Computed values

* Mn impurity in the Σ5 (001) twist GB of fcc Rh, 1 solute atom per 0.72 nm²: r2SCAN meta-GGA (remark: this method missed its lab check) ΔE_seg for the most stable segregation site, bulk Rh substitutional reference (negative = attractive) -0.17 eV